DFT results

Within DD-RSH-CAM with spin-orbit coupling, tin disulfide in Fd-3m is found to have a calculated excess of the least direct gap over the band gap by DD-RSH-CAM of 0.14 eV.